hybrid DFT (HSE06) gives triclinic IrAgCa2O6 [P1] a calculated minimum direct band gap of 1.49 eV.